According to MACE-MPA-0 (machine-learned potential), tetragonal SrCaSn2O6 in I-42m has a maximum zone-centre phonon frequency ω_max of the modelled cell of 725.6 cm^-1. According to RPBE+D3, Li2BrCl in P4/mmm has a maximum zone-centre phonon frequency ω_max of the modelled cell of 241.6 cm^-1 and an excess enthalpy over a mechanical mixture of Fm-3m LiCl and Fm-3m LiBr of 14.21 meV atom⁻¹. At the SevenNet-0 (machine-learned potential) level, orthorhombic BaPbZrSnO6 in Pmm2 shows a maximum zone-centre phonon frequency ω_max of the modelled cell of 717.3 cm^-1. At the PET-OMat-S (machine-learned potential) level, rhombohedral AlGa3P2As2 in R3m shows a maximum zone-centre phonon frequency ω_max of the modelled cell of 423.4 cm^-1. At the PET-OMat-S (machine-learned potential) level, InN in F-43m shows a maximum zone-centre phonon frequency ω_max of the modelled cell of 540.4 cm^-1. According to PET-OMAD-S+D3(BJ) (machine-learned potential), trigonal Sc2InY3Al6N12 in P31m has a maximum zone-centre phonon frequency ω_max of the modelled cell of 794.2 cm^-1 and an excess enthalpy over a mechanical mixture of P3m1 InYAl2N4 and P3m1 ScYAl2N4 of 4.864 meV atom⁻¹. According to PBEsol, rhombohedral Al8C4S3O in R3m has a maximum zone-centre phonon frequency ω_max of the modelled cell of 737.0 cm^-1 and an excess enthalpy over a mechanical mixture of R3m Al2CO and R3m Al2CS of 1.908 meV atom⁻¹. At the PBE+D3(BJ) level, tetragonal In4As2PSb in I-4 shows a maximum zone-centre phonon frequency ω_max of the modelled cell of 293.7 cm^-1 and an excess enthalpy over a mechanical mixture of I-42m In4P3Sb and I-42m In4As3Sb of 3.410 meV atom⁻¹.